Computed values

With r2SCAN+rVV10, we obtain for the etch step (*O)SiF3 + PF3(g) → *OPF2 + SiF4(g) (PF3 breaking the last Si-O back bond; once the site has reacted with 1 HF) on α-quartz SiO₂(0001) with a silanol number of 9.7 OH/nm² (all geminal) (simulation cell of 1.44 nm²) (remark: not checked against measurements) an adsorption energy of the pre-reaction complex (negative if exothermic) of -0.23 eV, an E_rxn (non-interacting products minus non-interacting reactants) of 0.39 eV, an overall reaction energy at the best site identified (reactants and products both separated) of 0.11 eV and an energy of reaction from infinitely separated reactants to surface-bound products prior to desorption of 0.07 eV. With HSE06 on r2SCAN+rVV10 geometries, we obtain for zinc blende AlN co-doped with 25% Be and 25% Zr on the cation sites (no applied stress, one SQS realization with cell contents Al₂₄Be₁₂Zr₁₂N₄₈) (remark: not checked against measurements) an energy relative to the rock salt phase of -72.1 meV per formula unit.